formula  space group  functional  result
Ba2Cu2Cd2Te5  P1  r²SCAN  mean atomic volume 31.9 Å³ per atom
Pd2CoIn  P4/mmm  r2SCAN+SOC  magnetic moment per atom 0.49 Bohr magnetons per atom